crystal, space group, case, theory, result
B8 AlP (11-24), -, -, r2SCAN, valence band maximum below the vacuum level 5.0 eV
ZnGeAsP, Cc, "temperature: 600, bands: hse06, carriers: electrons, doping: 19", "AMSET without the carriers' screening of phonons (r2SCAN's bands fitted to HSE06's, with spin-orbit coupling)", "inverse electron lifetime due to polar phonons in the impurity-free crystal at 600 K 15.3 per ps; n-type Seebeck coefficient S (10¹⁹ cm⁻³, 600 K, AMSET) -346 μV/K"